With r2SCAN, we obtain for AsO6SbSc2 in Pm a mean electron effective mass of 0.80 m_e.
Calculations on a two-dimensional crystal of cadmium diiodide (CdI2) in R-3m (1L) with rVV10 yield a mean electron effective mass of 0.48 m_e.
Calculations on Cu2MnS4Si in I-42m with HSE06 yield a mean electron effective mass of 3.31 m_e.
With PBEsol, we obtain for AgSScSe2Sr in Cmcm a mean electron effective mass of 0.69 m_e.